At the DFT (LDA) level, the Be2Ta3Si(1 1 3) surface in Cmcm, no. 63 shows an E_vac − E_F of 4.87 eV.

At the DFT-r2SCAN level, the SnIr2Te(0 0 1) surface in Pmmn, no. 59 shows an E_vac − E_F of 4.87 eV.

According to DFT-r2SCAN, the (11-20) surface of ScNi3 in R-3m has an E_vac − E_F of 4.12 eV.

According to DFT-r2SCAN, the (0001) surface of ZrCu2As2 in P-3m1 has an E_vac − E_F of 4.81 eV.

At the DFT-r2SCAN level, the (011) surface of Hf3GaN in Cmcm shows an E_vac − E_F of 3.74 eV.

At the DFT-r2SCAN level, the Ru4SrRbAs4(0 0 1) surface in P4/mmm, no. 123 shows an E_vac − E_F of 1.01 eV.

At the r²SCAN+rVV10 level, the Ir2BaP2(1 0 5) surface in I4/mmm, no. 139 shows an E_vac − E_F of 3.11 eV.

At the DFT-r2SCAN level, the SnGa2Ir2(2 0 1) surface in Pbcn, no. 60 shows an E_vac − E_F of 4.72 eV.

At the r²SCAN+U+rVV10 level, the Cu23O12(0 0 1) surface in P222, no. 16 shows an E_vac − E_F of 5.50 eV.

According to DFT-r2SCAN, the Au2LuCsSb2(0001) surface in P6_3/mmc, no. 194 has an E_vac − E_F of 0.86 eV.

At the DFT-r2SCAN level, the (041) surface of Sr3NiCu2 in Cmcm (no spin) shows an E_vac − E_F of 2.45 eV.

According to DFT-r2SCAN, the MoTaZr4C2N2(0 0 1) surface in Pmma, no. 51 has an E_vac − E_F of 2.40 eV.

At the DFT-r2SCAN level, the PtFe2B2(1 3 1) surface in Cmmm, no. 65 shows an E_vac − E_F of 4.80 eV.

According to DFT-r2SCAN, the Al2ZnRu3Ti6(1 0 0) surface in I4/mmm, no. 139 has an E_vac − E_F of 4.31 eV.

According to DFT-r2SCAN, the Cd8Ag(3 0 1) surface in I4/mmm, no. 139 has an E_vac − E_F of 4.06 eV.

At the DFT-r2SCAN level, the CsCl-type PdLi(3 1 0) surface in Pm-3m, no. 221 shows an E_vac − E_F of 3.58 eV.

According to DFT-r2SCAN, the ZnAuCoHf(1 1 2) surface in I-4m2, no. 119 has an E_vac − E_F of 4.30 eV.

At the DFT-r2SCAN level, the TaTi2N3(10-10) surface in P6_3/mmc, no. 194 shows an E_vac − E_F of 3.40 eV.

At the DFT-r2SCAN level, the IrTiGe(1 0 0) surface in Pnma, no. 62 shows an E_vac − E_F of 3.56 eV.

At the DFT-r2SCAN level, the Nb5Se4(3 1 0) surface in I4/m, no. 87 shows an E_vac − E_F of 3.89 eV.

At the DFT-r2SCAN level, the half-Heusler IrHfAs(1 1 0) surface shows an E_vac − E_F of 3.97 eV.

At the DFT-r2SCAN level, the Mo2Ta3Si2N8(0001) surface in P6_3/mmc, no. 194 shows an E_vac − E_F of 5.36 eV.

According to DFT-r2SCAN, the CoTc3(0 0 1) surface in Pmmn, no. 59 has an E_vac − E_F of 4.65 eV.

At the DFT-r2SCAN level, the (331) surface of Sc2NiGa in Fm-3m shows an E_vac − E_F of 3.45 eV.

At the r²SCAN+rVV10 level, the SrBaAs(0001) surface in R-3m, no. 166 shows an E_vac − E_F of 2.83 eV.

According to DFT-r2SCAN, the Ru3Zr2Tb(0 0 1) surface in P4/mmm, no. 123 has an E_vac − E_F of 2.46 eV.

According to DFT-r2SCAN, the (101) surface of TiSi in Cmcm has an E_vac − E_F of 4.39 eV.

According to DFT-r2SCAN, the La3BN(1 0 0) surface in Pnma, no. 62 has an E_vac − E_F of 2.47 eV.

At the DFT-r2SCAN level, the (310) surface of ScCuAl2 in Fm-3m shows an E_vac − E_F of 3.75 eV.

At the DFT-r2SCAN level, the Ir2LaSi(1 1 4) surface in I4_1/amd, no. 141 shows an E_vac − E_F of 3.87 eV.

According to DFT-r2SCAN, the (210) surface of Co2MnGe in Fm-3m has an E_vac − E_F of 4.21 eV.

According to DFT-r2SCAN, the RhY6Se5(1 1 -1) surface in C2/m, no. 12 has an E_vac − E_F of 2.80 eV.